anatase-type TiO2 containing 1 interstitial H and 1 Ti-site Al for every 8 formula units, minimum-energy configuration among those examined, symmetry P1, at zero applied stress, ideal anatase axes ordered a ≤ b / PBEsol on r²SCAN+rVV10 geometries (remark: this method missed its lab check) / aa component of the electronic dielectric tensor 6.36 / high-frequency dielectric constant along b 6.20 / cc component of the high-frequency dielectric tensor ε_∞ 5.68
wurtzite-type GaN with scandium on 16.7% of the cation sites, filling adjoining basal planes sequentially, σ = 0, Ga40Sc8N48 supercell, monodomain / r²SCAN (remark: not checked against measurements) / stress-form piezoelectric constant (e33) 0.79 C/m2 / stress-form piezoelectric constant (e31) -0.36 C/m2 / stress-form piezoelectric constant (e15) -0.32 C/m2 / e31,f -0.61 C/m2
amorphous mixed oxide of indium, gallium and zinc in the atomic proportions 1:3:2, O atom (bonded to 2 Ga and 1 Zn; 2.93 Å from the defect) at an O vacancy (charge 0; the missing O was bonded to 2 Ga and 1 Zn; nearest metals Ga at 1.5 Å, Ga at 1.8 Å, Zn at 2.7 Å, Ga at 3.4 Å and Zn at 3.5 Å) / HSE06 on r²SCAN geometries (remark: such values missed their lab check; a learned potential made the glass) / nuclear quadrupole coupling constant C_Q of ¹⁷O 6.16 MHz
an O vacancy near the interface of amorphous HfO2 on amorphous Al2O3, 1.9 Å into the amorphous HfO2 from interface 1, total charge 0, reaction: the O vacancy + H2 → 2 H on its cations / r²SCAN+rVV10 (remark: one path at one site in one model; not checked against measurements) / activation energy of the forward reaction 0.11 eV / reverse reaction barrier 1.39 eV / reaction energy -1.28 eV
amorphous Ta2O5 network, reaction Ta-O + H2O → Ta-OH + H-O of one molecule with one Ta-O bond, attack at the Ta of one TaO5 unit, 1.81 Å bond taken as typical, leaving O shared by 2 Ta with a bridging angle of 141° / rev-vdW-DF2 on r²SCAN+rVV10 geometries (remark: barely checked against measurements; a learned potential made the glass; probably about 0.2 eV too low, to judge by coupled cluster on molecules; the search is unsure in glasses with a metal; the attacked bond doesn't fully break) / E(TS) − E(free molecule) − E(empty glass) 1.10 eV
ScAl7N8 [Cm], La on Al's site, an ordered alloy, on the 2a site with 4 N neighbours at a mean 1.91 Å / r²SCAN with HSE06 band edges (remark: less sure for a partly filled d or f shell; a charge may not be stable; the host's gap may be too narrow) / (-1/0) charge transition level above the VBM 5.28 eV / (-1/0) charge transition level below the CBM 0.06 eV
NH3 on alpha-cristobalite SiO2(101) bearing 4.9 surface F per nm², coverage 0.61 × 10¹⁴ cm⁻², molecular state / HSE06-D3//r²SCAN+rVV10 (remark: not checked against measurements) / E_ads (negative for stable adsorption) -0.31 eV
hydroxylated (0001) surface of α-Al2O3 at a bridging OH coverage of 15.3 nm⁻², band of the torsion of OH bonded to Mo (mixed with the bend of OH bonded to two Al; one mode per cell) at the reacting site after the step O-MoF5* + H2O → O-MoF4(OH)* + HF (earlier: MoF6 binds at O-H and loses F as HF), in-plane cell area of 1.4 nm² / rev-vdW-DF2 (remark: such values missed their lab check in r2SCAN+rVV10; the product may have lower forms; less sure, as it couples to atoms that were held) / band position (harmonic approximation) 534 cm⁻¹